cubic GaRhRuZr in F-43m by HISS (remark: without LO-TO splitting) → highest zone-center phonon frequency 237 cm⁻¹
orthorhombic ordered Ge0.5Sn0.5O2 in Pmmm by PBEsol (remark: without LO-TO splitting) → highest zone-center phonon frequency 830 cm⁻¹
tetragonal PSSc in P4/nmm by LDA (remark: without LO-TO splitting) → highest zone-center phonon frequency 334 cm⁻¹
hexagonal PtRhZr in P6_3/mmc by HSE12s (remark: without LO-TO splitting) → highest zone-center phonon frequency 190 cm⁻¹